DFT results

[PBEsol (partly with r²SCAN force constants) + T-matrix and Boltzmann transport] zincblende Ge0.5Si0.5, interstitial Zn, ordered approximant, 1×10²⁶ neutral defects/m³ (remark: the same calculation in r2SCAN missed its lab check; from a small supercell, whose images affect the defect strongly; the real, disordered material conducts heat much less well): 200 K lattice thermal conductivity = 66.0 W/m-K, 400 K lattice thermal conductivity = 37.0 W/m-K, 600 K lattice thermal conductivity = 26.8 W/m-K
[HSE] dangling bond on a silicon atom with two Si and one O nearest neighbors, in the vicinity of the HfSiO4/Si(001) interface, 0.6 Å into the Si from interface 2, the lower (001) face of Si against HfSiO4, total charge 0, reaction: Si• + HF → Si-F + H (remark: one path at one site in one model; the released atom ends up bonded, not free; an end point may not be fully relaxed; more than one step, with one saddle converged; not checked against measurements): TS energy referenced to the separated reactants, neutral dangling bond and gas-phase HF = 1.05 eV
[r²SCAN] (Ca, Hf)-codoped w-AlN with Ca on 16.7% and Hf on 16.7% of cation sites, (0001) film, εxx = εyy = +2%, single SQS cell (Al32Ca8Hf8N48), single ferroelectric domain (remark: not checked against measurements): piezoelectric constant e33 = 2.11 C/m2, piezoelectric constant e31 = -0.53 C/m2, piezoelectric constant e15 = -0.16 C/m2, thin-film piezoelectric stress constant e31,f (clamped) = -1.72 C/m2
[PBE0-D3(BJ)/SMD//B3LYP-D4 with no outer waters] aqueous conversion of [Si(C2O4)2(OH)(H2O)]⁻ (octahedral, singlet, ligand bound by 4 carboxyl O) to [Si(C2HO4)(C2O4)(OH)2]⁻ (trigonal bipyramidal, singlet, ligand bound by 3 carboxyl O, protonated at carboxyl O), balanced by liquid water; ligand, in any protonation state: oxalate (remark: not checked against measurements): ΔG° at 25 °C = 9.1 kJ mol⁻¹
[PBE0-D3(BJ)//ωB97X-D3(BJ)] gas-phase dissociation HfI(NMe2) → HfI + NMe2 (remark: not checked against measurements): BDE(0 K) = 4.14 eV
[transition-state theory on r²SCAN+rVV10] amorphous silicon oxycarbide with 9% C and no H (modelled as Si42C10O64), one CH4 molecule, at one cell's bottleneck, in a ring of 7 Si and 7 O atoms, centred 2.31 Å from the nearest atom of the undisturbed glass, closest contact H to O 2.12 Å (remark: not checked against measurements; the glass is a bond-switching model; may hold only below about 10^5 Pa; uncertain by an order of magnitude or more; a real film may be far more permeable): base-10 logarithm of the gas permeability of that cell in mol/(m·s·Pa) at 25 °C in the dilute limit = -40.9
[HSE06 + transition-state theory with r²SCAN prefactors] O-site vacancy in the amorphous phase of In2O3, sample #1, 180 atoms (remark: a learned potential made the glass; not checked against measurements; corrected for the glass's own relaxation; a lower path may be missing): base-10 logarithm of the defect diffusivity in cm²/s at 100 °C in the +2 charge state = -13.1, base-10 logarithm of the defect diffusivity in cm²/s at 200 °C in the +2 charge state = -10.7, base-10 logarithm of the defect diffusivity in cm²/s at 300 °C in the +2 charge state = -9.1, base-10 logarithm of the defect diffusivity in cm²/s at 400 °C in the +2 charge state = -8.0
[DFT-LDA] zinc blende AlN with Zn on 4.17% of the cation sites and Ti on 4.17% of the cation sites, stress-free, one quasi-random Al44Zn2Ti2N48 cell (remark: not checked against measurements): energy above the wurtzite phase = 51.7 meV per formula unit